Computed values

We ran r2SCAN + T-matrix and Boltzmann transport on a Re dopant on a C site in 3C-silicon carbide (charge state +1, 2 unpaired electrons, off-center Re, free-carrier scattering neglected, defect concentration 1 × 10²⁰ cm⁻³) (remark: this method missed its lab check on dopants that give free carriers; the defect's scattering is probably a little low; leaves out scattering by the defect's spin or reorientation) and found that its average inverse relaxation time for phonon-defect scattering at 2 THz is 5.3 ns⁻¹, its average inverse relaxation time for phonon-defect scattering at 3 THz is 160 ns⁻¹, its average inverse relaxation time for phonon-defect scattering at 4 THz is 620 ns⁻¹, its average inverse relaxation time for phonon-defect scattering at 6 THz is 85 ns⁻¹, its average inverse relaxation time for phonon-defect scattering at 8 THz is 170 ns⁻¹ and its average inverse relaxation time for phonon-defect scattering at 12 THz is 150 ns⁻¹.